{"compound": "copper dialuminide (CuAl₂)", "space_group": "I4/mcm, No. 140", "system": "Pt-on-Al substitution", "method": "LAK + defect scattering theory", "remark": "not checked against measurements", "direction-averaged residual resistivity per atomic percent in the dilute limit [μΩ cm per at.%]": 8.50}
{"compound": "Ni₂Al₃", "space_group": "P3̄m1, No. 164", "system": "Ti interstitial", "method": "r2SCAN + defect scattering theory", "remark": "not checked against measurements", "direction-averaged residual resistivity per atomic percent in the dilute limit [μΩ cm per at.%]": 23.6, "residual resistivity increase per at.% of defects along [100], dilute limit [μΩ cm per at.%]": 19.0, "out-of-plane (c-axis) residual resistivity per at.%, dilute limit [μΩ cm per at.%]": 32.6}
{"compound": "cobalt disilicide (CoSi₂)", "space_group": "Fm3̄m, No. 225", "system": "Ar-on-Co substitution", "method": "PBEsol + defect scattering theory", "remark": "not checked against measurements", "residual resistivity increase per at.% of defects, dilute limit [μΩ cm per at.%]": 20.0}
{"compound": "zirconium monosilicide (ZrSi)", "space_group": "Cmcm, No. 63", "system": "off-center substitutional Si at the Zr site", "method": "RPBE + defect scattering theory", "remark": "not checked against measurements", "direction-averaged residual resistivity per atomic percent in the dilute limit [μΩ cm per at.%]": 32.7}